Calculated properties

r2SCAN+rVV10 + transition-state theory with a kT/h prefactor run on Si3≡Si• dangling bond near the Al2O3/Si(001) interface, 0.9 Å into the Si from interface 1, the upper (001) face of Si against Al2O3, total charge 0, reaction: Si-H + HF → Si-F + H2 (remark: one path at one site in one model; the bonds that change differ from those named; not checked against measurements) finished: log10 of the forward rate constant (s⁻¹) from the ZPE-corrected barrier at 125 °C = -8.8, log10 of the forward rate constant (s⁻¹) from the ZPE-corrected barrier at 400 °C = 0.3, log10(k_reverse [s⁻¹]) at 125 °C, incl. ZPE = -9.8, log10(k_reverse [s⁻¹]) at 400 °C, incl. ZPE = -0.3
HSE06 + one-dimensional multiphonon theory run on β-Ga2O3 (C2/m), Te on O's site, on the O site with 3 Ga neighbours at a mean 1.91 Å, net spin 0 μB at charge +2 and 1 μB at charge +1 (remark: a lower electronic state was found; one charge is never the lowest (negative U); one vibration describes it poorly; from an extrapolated curve; other routes probably dominate; such values missed their lab check badly, and real capture can be far faster) finished: electron capture cross section by direct multiphonon emission at 300 K for the defect in charge state +2 = 3.3e-15 cm², electron capture cross section by direct multiphonon emission at 150 K for the defect in charge state +2 = 7e-15 cm², electron capture cross section by direct multiphonon emission at 450 K for the defect in charge state +2 = 2e-15 cm², electron trapping coefficient at 300 K via direct multiphonon emission, trap charge state +2 prior to capture = 7.4e-08 cm³/s, thermal activation energy of σn near 300 K, electron capture at q = +2 = -0.03 eV
rev-vdW-DF2 run on the reaction HCO* → CH* + O* on Al/Sc-terminated Al3Sc(111) (remark: not checked against measurements) finished: reaction energy relative to isolated adsorbed species, without coadsorbate interactions = -1.85 eV
rev-vdW-DF2 run on adsorbate-free anatase TiO2(101), ordered monolayer of the phosphonic acid C2H7O3P (R-PO(OH)2 → RPO3H* + H*, R = ethyl, H* on a surface anion), 2.58 molecules per nm², 1 per cell (remark: this kind of calculation missed its lab check; such changes were mostly too negative) finished: work function shift relative to the uncoated surface, from the vacuum potential step in the absence of band bending = -1.60 eV
rev-vdW-DF2 run on single copper atom adsorbed on a suspended InSe monolayer (remark: the same atoms are lower as another defect; such values missed their lab check) finished: donor level (0/1+) above Ev = 1.28 eV, donor level (0/1+) below Ec = 0.19 eV, charge-state transition energy E(+1/0) on the absolute vacuum scale = -4.88 eV, acceptor level (1-/0) above Ev = 1.44 eV, acceptor level (1-/0) below Ec = 0.02 eV, charge-state transition energy E(0/-1) on the absolute vacuum scale = -4.72 eV
ωB97M-V//ωB97X-D3(BJ) run on dissociative electron attachment to gas-phase PbO2 yielding PbO⁻ + O (remark: not checked against measurements) finished: thermochemical threshold at 0 K = 0.77 eV
LAK + Landauer transport run on Σ33 (441)[1-10] symmetric tilt grain boundary in rock-salt TiN (remark: the same calculation in r2SCAN missed its lab check on pure metals' clean boundaries) finished: resistance-area product = 0.717 fΩ m², mean electron reflectivity = 47.8 %, ballistic Landauer conductance per unit area = 0.6674 ×10¹⁵ S/m²
PBE0-D3(BJ)//ωB97X-D3(BJ) run on gas-phase dissociation GaHEt → GaEt + H (remark: not checked against measurements) finished: bond dissociation energy (BDE) at 0 K = 1.66 eV
PBEsol ΔSCF on r2SCAN+rVV10 geometries run on bare W(110), C atom (bonded to 3 H and N; one of 6 alike) of intact adsorbed HfCp(NMe2)3, coverage 0.88 per nm² (remark: its lab check passed, but had no case like this) finished: C 1s XPS peak position on a Fermi-referenced binding-energy scale calibrated with one measured line = 285.47 eV
binary-encounter-Bethe (BEB) theory on Hartree-Fock orbitals with an ωB97M-V threshold run on gaseous SF3Cl, name: chlorotrifluorosulfur (remark: not checked against measurements) finished: total electron-impact ionization cross section at 200 eV = 7.08 Å², total electron-impact ionization cross section at 500 eV = 4.54 Å², total electron-impact ionization cross section at 1000 eV = 2.85 Å²
harmonic transition-state theory on rev-vdW-DF2 run on SiCl3CH3* dissociation to SiCl2CH3* + Cl* on the CoSi(100) surface exposing both Co and Si (remark: this method missed its lab check on barriers; an adsorbed state has a lower form, perhaps behind a barrier; DFT didn't follow the whole path) finished: log10 k_fwd (s⁻¹) at 200 °C = 9.3, log10 k_fwd (s⁻¹) at 300 °C = 9.8, log10 k_fwd (s⁻¹) at 400 °C = 10.2
hybrid DFT (HSE06) run on m-hafnia, interstitial nickel, charge +1, spin 1/2, about Ci symmetry, nucleus: Hf with 7 O at 2.03 to 2.28 Å, 4.72 Å from the atom with the most spin, mean of 2 alike (remark: hardly checked against measurements for such a metal; the isotropic part lacks core polarization) finished: principal component of A(¹⁷⁷Hf) with the smallest absolute value = -1.14 MHz, intermediate-magnitude principal value of the ¹⁷⁷Hf hyperfine tensor = -1.17 MHz, largest-magnitude principal value of the ¹⁷⁷Hf hyperfine tensor = -1.19 MHz